First-principles data

ZrHf<sub>4</sub>SSe<sub>9</sub> in P3m1 by HSE06+D3(BJ) → mean electron mass 0.54 electron masses